Calculated properties

When diffusion of the interstitial N along the Σ3 (111)[1-10] symmetric tilt grain boundary in CsCl-type RhAl is calculated with r²SCAN (remark: not checked against measurements), the migration barrier (along [1-10]) is 0.54 eV, the migration barrier (along [11-2]) is 0.54 eV, the migration barrier in the easiest direction minus the bulk's is 0.31 eV and the migration barrier in the easiest direction minus the bulk's, plus the segregation energy is -0.98 eV. We ran RPBE on diffusion of the Si vacancy along the (110) twin boundary in MnP-type NiSi (remark: not checked against measurements) and found that its migration barrier (along [001]) is 0.61 eV, its migration barrier (along [1-10]) is 0.61 eV, its migration barrier in the easiest direction minus the bulk's is -0.27 eV and its migration barrier in the easiest direction minus the bulk's, plus the segregation energy is -0.84 eV. We ran RPBE on r²SCAN geometries on $\mathrm{Al_{i}}$ migration in pentatitanium trisilicide (No. 193) (remark: not checked against measurements) and found that its migration barrier (along [001]) is 2.13 eV, its upper bound on the migration barrier (in all three dimensions) is 3.92 eV, its solution energy at the highest saddle (against bulk Al) is 2.97 eV, its energy of the true interstitial above the lowest form, where it takes a host atom's site is 0.53 eV and its migration barrier as a true interstitial, never resting on a host atom's site is 1.60 eV. We ran PBEsol on r²SCAN geometries on Ag diffusion by exchange with a vacancy in molybdenum disilicide (No. 139) (Mo-site substitutional–vacancy pair, vacancy also on the Mo site) (remark: not checked against measurements; an upper bound; activation energies built on it missed their lab check) and found that its migration barrier (within the (001) plane) is 6.37 eV and its upper bound on the migration barrier (in all three dimensions) is 7.50 eV. We ran HSE on H migration by the interstitial mechanism in alpha-quartz SiO2 (P3221) (path: the lowest for long-range travel along one line, charge +1) (remark: not checked against measurements) and found that its migration barrier is 0.43 eV, its migration volume (positive if pressure raises the barrier) is -2.2 Å³, its slope of the migration barrier with tensile biaxial strain in the (001) plane is 11 meV/%, its slope of the migration barrier with tensile strain under uniaxial stress along [100] (minimum over orientations) is -35 meV/% and its slope of the migration barrier with tensile strain under uniaxial stress along [100] (maximum over orientations) is 27 meV/%. We ran r²SCAN on the Al adatom on CuAl(11$\bar{1}$) (C2/m phase, Al-terminated) (reconstructed within the 1×1 surface cell to the lowest energy found, bulk cell angle β = 125°) (remark: this method missed its lab check on pure metals' adatoms; its lowest form is Al vacancy plus 2 × Al adatom; a lower form of the defect may exist; this form of the face wouldn't be stable in equilibrium; the path runs obliquely to this direction) and found that its migration barrier (along [1-10]) is 0.88 eV, its migration barrier counted from the lowest metastable state on its path (along [1-10]) is 0.54 eV, its migration barrier (across [1-10]) is 0.88 eV and its migration barrier counted from the lowest metastable state on its path (across [1-10]) is 0.54 eV. We ran RPBE on the Si adatom on Si-terminated W5Si3-type W5Si3(100) (unreconstructed, termination with the lowest surface energy) (remark: the same calculation in r2SCAN missed its lab check on pure metals' adatoms; a lower path may exist; may include the magnetism of the slab's underside; uses lower magnetic states in which it wasn't relaxed) and found that its migration barrier (across [001]) is 1.00 eV and its activation energy of diffusion, formation plus migration (across [001], stoichiometric crystal at 300 °C) is 1.61 eV. We ran RPBE on V_Hf-V_Si divacancy in hafnium monosilicide (No. 62) (remark: the same calculation in r2SCAN missed its lab check on diffusion in compounds) and found that its migration barrier (along b) is 1.70 eV and its activation energy of diffusion, formation plus migration (along b, stoichiometric crystal at 300 °C) is 5.14 eV. We ran RPBE on $\mathrm{V_{Lu}}$ in lutetium monosilicide (No. 63) (remark: the same calculation in r2SCAN missed its lab check on diffusion in compounds) and found that its migration barrier (along a) is 2.10 eV, its activation energy of diffusion, formation plus migration (along a, stoichiometric crystal at 300 °C) is 3.95 eV, its migration barrier (along b) is 2.72 eV, its activation energy of diffusion, formation plus migration (along b, stoichiometric crystal at 300 °C) is 4.57 eV, its migration barrier (along c) is 2.10 eV and its activation energy of diffusion, formation plus migration (along c, stoichiometric crystal at 300 °C) is 3.95 eV. When Cu migration by the vacancy mechanism in WSi2 (I4/mmm) (on Si's site, paired with a vacancy of Si) is calculated with PBEsol on r²SCAN geometries (remark: not checked against measurements; activation energies built on it missed their lab check), the migration barrier (within the (001) plane) is 0.67 eV, the upper bound on the migration barrier (in all three dimensions) is 1.84 eV and the top of the highest hop in which the guest moves (above the lowest guest-vacancy pair) is 0.67 eV. When $\mathrm{V_{Co}}$-mediated $\mathrm{Re_{Co}}$ diffusion in fluorite-type cobalt disilicide (path: the lowest for long-range travel) is calculated with GGA-PBEsol (remark: not checked against measurements), the migration barrier is 2.37 eV, the migration volume (positive if pressure raises the barrier) is 3.9 Å³, the slope of the migration barrier with tensile biaxial strain in the (001) plane (minimum over orientations) is -162 meV/%, the slope of the migration barrier with tensile biaxial strain in the (001) plane (maximum over orientations) is 73 meV/%, the slope of the migration barrier with tensile strain under uniaxial stress along [100] (minimum over orientations) is -80 meV/% and the slope of the migration barrier with tensile strain under uniaxial stress along [100] (maximum over orientations) is 66 meV/%. We ran RPBE on the Al vacancy on Al/Nb-terminated D022 Al3Nb(112) (ideal bulk-truncated surface) (remark: the same calculation in r2SCAN missed its lab check on pure metals' adatoms; its lowest form is Nb vacancy plus Nb on Al's site) and found that its migration barrier (along [11-1]) is 1.56 eV, its activation energy of diffusion, formation plus migration (along [11-1], stoichiometric crystal at 300 °C) is 2.89 eV, its migration barrier counted from the lowest metastable state on its path (along [11-1]) is 1.09 eV, its migration barrier (across [11-1]) is 1.22 eV, its activation energy of diffusion, formation plus migration (across [11-1], stoichiometric crystal at 300 °C) is 2.56 eV and its migration barrier counted from the lowest metastable state on its path (across [11-1]) is 0.75 eV. When Ta migration by the interstitial mechanism in HfO2 (Pca21) (path: the lowest for long-range travel along one line, charge +2) is calculated with HSE (remark: depends on the cell's size; not checked against measurements), the migration barrier is 2.52 eV. When W diffusion by exchange with a vacancy in tantalum metal (No. 229) (Ta-site substitutional–vacancy pair, vacancy also on the Ta site) is calculated with r²SCAN (remark: not checked against measurements), the migration barrier (in all three dimensions) is 1.52 eV, the top of the highest hop in which the guest moves (above the lowest guest-vacancy pair) is 1.52 eV and the solute-vacancy binding energy (positive if they attract) is 0.10 eV. We ran RPBE on Al on Zr's site paired with one Zr vacancy in ZrAl (Cmcm) (remark: the same calculation in r2SCAN missed its lab check on diffusion in compounds; its lowest form is Al vacancy plus 2 × Al on Zr's site; a lower path may exist) and found that its migration barrier (along b) is 1.88 eV, its activation energy of diffusion, formation plus migration (along b, stoichiometric crystal at 300 °C) is 5.48 eV and its saddle-point energy relative to the unreconstructed defect (along b) is 1.78 eV. We ran GGA-PBEsol on the Mo vacancy on Si-terminated A15 Mo3Si(111) (unreconstructed, termination with the lowest surface energy) (remark: the same calculation in r2SCAN missed its lab check on pure metals' adatoms; this ideal face wouldn't be stable in equilibrium) and found that its migration barrier is 2.59 eV and its activation energy of diffusion, formation plus migration (stoichiometric crystal at 300 °C) is 2.90 eV. When diffusion of the Si self-interstitial along the (011) twin boundary in C54 TiSi2 (axes labelled shortest to longest as a, b, c) is calculated with r²SCAN (remark: not checked against measurements), the migration barrier (along [100]) is 0.61 eV, the migration barrier (along [01-1]) is 0.43 eV, the migration barrier in the easiest direction minus the bulk's is 0.37 eV and the migration barrier in the easiest direction minus the bulk's, plus the segregation energy is -0.75 eV. We ran PBEsol on r²SCAN geometries on Cu diffusion by exchange with a vacancy in TaTiN$_{2}$ (No. 141) (ordered alloy, substitutional on the N site, paired with a N vacancy) (remark: not checked against measurements; activation energies built on it missed their lab check) and found that its migration barrier (along [010]) is 2.61 eV, its upper bound on the migration barrier (in all three dimensions) is 2.82 eV and its top of the highest hop in which the guest moves (above the lowest guest-vacancy pair) is 1.86 eV. We ran GGA-PBEsol on $\mathrm{V_{Ti}}$-mediated $\mathrm{Pt_{Ti}}$ diffusion in rock-salt titanium mononitride (No. 225) (path: the lowest for long-range travel) (remark: not checked against measurements) and found that its migration barrier is 3.83 eV, its migration volume (positive if pressure raises the barrier) is 6.0 Å³, its slope of the migration barrier with tensile biaxial strain in the (001) plane (minimum over orientations) is -298 meV/%, its slope of the migration barrier with tensile biaxial strain in the (001) plane (maximum over orientations) is -120 meV/%, its slope of the migration barrier with tensile strain under uniaxial stress along [100] (minimum over orientations) is -124 meV/% and its slope of the migration barrier with tensile strain under uniaxial stress along [100] (maximum over orientations) is 25 meV/%. We ran r²SCAN on $\mathrm{Zr_{i}}$ in zirconium trialuminide (No. 139) (Strukturbericht D0_23) (remark: this method missed its lab check on diffusion in compounds; its lowest form is Zr on Al's site plus Al interstitial) and found that its migration barrier (in the basal plane) is 1.93 eV, its activation energy of diffusion, formation plus migration (in the basal plane, stoichiometric crystal at 300 °C) is 5.61 eV and its saddle-point energy relative to the unreconstructed defect (in the basal plane) is 1.90 eV. When $\mathrm{V_{Ta}}$ in tantalum disilicide (No. 180) is calculated with r²SCAN (remark: this method missed its lab check on diffusion in compounds; a lower path may exist), the migration barrier (in the basal plane) is 5.51 eV, the activation energy of diffusion, formation plus migration (in the basal plane, stoichiometric crystal at 300 °C) is 7.51 eV, the migration barrier (along c) is 5.51 eV and the activation energy of diffusion, formation plus migration (along c, stoichiometric crystal at 300 °C) is 7.51 eV. We ran GGA-PBEsol on $\mathrm{V_{Rh}}$-mediated $\mathrm{Mn_{Rh}}$ diffusion in face-centered cubic rhodium metal (path: the lowest for long-range travel) and found that its migration barrier is 1.79 eV. When the Si vacancy on Rh-terminated Pnma Rh2Si(100) (unreconstructed, termination with the lowest surface energy) is calculated with GGA-PBEsol (remark: the same calculation in r2SCAN missed its lab check on pure metals' adatoms), the migration barrier (along [010]) is 1.66 eV, the activation energy of diffusion, formation plus migration (along [010], stoichiometric crystal at 300 °C) is 2.43 eV, the migration barrier (across [010]) is 2.39 eV and the activation energy of diffusion, formation plus migration (across [010], stoichiometric crystal at 300 °C) is 3.16 eV. We ran HSE on $\mathrm{C_{i}}$ migration in monoclinic zirconium dioxide (No. 14) (path: the lowest for long-range travel along one line, charge +4) (remark: not checked against measurements) and found that its migration barrier is 0.91 eV.